Calculated properties

r2SCAN gives an O atom (bonded to 2 In and 1 Ga; to 2 In, 1 Ga and 1 Zn without the defect; 2.63 Å from the defect) at an O vacancy (charge 0; the missing O was bonded to 2 Ga and 1 Zn; nearest metals In at 2.1 Å, Zn at 2.1 Å, Ga at 2.2 Å, Ga at 2.9 Å and In at 3.2 Å) in amorphous InGaZnO4 (remark: such values missed their lab check; a learned potential made the glass) a quadrupole coupling C_Q of ¹⁷O of 4.17 MHz and a field-gradient asymmetry η of 0.19.
HSE06-D3(BJ)//r2SCAN+rVV10 gives the reaction Cl* + BuSH → SBu* + HCl (BuSH = butanethiol) on α-cristobalite SiO2(101) with 4.9 Cl per nm² (1.63 nm² cell) (remark: not checked against measurements) a reaction energy (from the separated reactants to the adsorbed products) of -0.18 eV, a reaction energy (from the separated reactants to the separated products) of 0.16 eV and a desorption energy of the gaseous product of 0.34 eV.